G0W0@ωB97X-D3(BJ)//ωB97X-D3(BJ) run on gaseous Pt(CO)3(py), name: tricarbonyl(pyridine)platinum (remark: not checked against measurements) finished: binding energy of occupied level 13, counted from the highest, with levels of like energy grouped = 15.6 eV, binding energy of occupied level 14, counted from the highest, with levels of like energy grouped = 16.4 eV, binding energy of occupied level 15, counted from the highest, with levels of like energy grouped = 16.7 eV, binding energy of occupied level 16, counted from the highest, with levels of like energy grouped = 18.3 eV, binding energy of occupied level 17, counted from the highest, with levels of like energy grouped = 18.6 eV, binding energy of occupied level 18, counted from the highest, with levels of like energy grouped = 18.9 eV
G0W0@ωB97X-D3(BJ)//ωB97X-D3(BJ) run on gaseous SeH(NEtMe), name: (ethylmethylamido)hydridoselenium (remark: not checked against measurements) finished: binding energy of occupied level 13, counted from the highest, with levels of like energy grouped = 21.3 eV, binding energy of occupied level 14, counted from the highest, with levels of like energy grouped = 22.6 eV, binding energy of occupied level 15, counted from the highest, with levels of like energy grouped = 24.2 eV, binding energy of occupied level 16, counted from the highest, with levels of like energy grouped = 28.3 eV
G0W0@ωB97X-D3(BJ)//ωB97X-D3(BJ) run on gaseous OsF5, name: osmium pentafluoride (remark: not checked against measurements) finished: binding energy of occupied level 13, counted from the highest, with levels of like energy grouped = 19.0 eV, binding energy of occupied level 14, counted from the highest, with levels of like energy grouped = 19.3 eV, binding energy of occupied level 15, counted from the highest, with levels of like energy grouped = 37.0 eV, binding energy of occupied level 16, counted from the highest, with levels of like energy grouped = 37.8 eV, binding energy of occupied level 17, counted from the highest, with levels of like energy grouped = 38.4 eV
G0W0@ωB97X-D3(BJ)//ωB97X-D3(BJ) run on gaseous SiMe3(dmae), name: (2-dimethylaminoethoxy)trimethylsilane finished: binding energy of occupied level 13, counted from the highest, with levels of like energy grouped = 15.6 eV, binding energy of occupied level 14, counted from the highest, with levels of like energy grouped = 16.1 eV, binding energy of occupied level 15, counted from the highest, with levels of like energy grouped = 16.5 eV, binding energy of occupied level 16, counted from the highest, with levels of like energy grouped = 17.2 eV, binding energy of occupied level 17, counted from the highest, with levels of like energy grouped = 19.4 eV
G0W0@ωB97X-D3(BJ)//ωB97X-D3(BJ) run on gaseous Mo(CO)(N2), name: carbonyl(dinitrogen)molybdenum (remark: not checked against measurements; a ground state's spin is unsure) finished: binding energy of occupied level 13, counted from the highest, with levels of like energy grouped = 33.6 eV, binding energy of occupied level 14, counted from the highest, with levels of like energy grouped = 34.9 eV
G0W0@ωB97X-D3(BJ)//ωB97X-D3(BJ) run on gaseous SiMe2(NEt2), name: (diethylamido)dimethylsilicon (remark: not checked against measurements) finished: binding energy of occupied level 13, counted from the highest, with levels of like energy grouped = 14.9 eV, binding energy of occupied level 14, counted from the highest, with levels of like energy grouped = 15.1 eV, binding energy of occupied level 15, counted from the highest, with levels of like energy grouped = 16.0 eV, binding energy of occupied level 16, counted from the highest, with levels of like energy grouped = 16.9 eV, binding energy of occupied level 17, counted from the highest, with levels of like energy grouped = 19.3 eV, binding energy of occupied level 18, counted from the highest, with levels of like energy grouped = 20.8 eV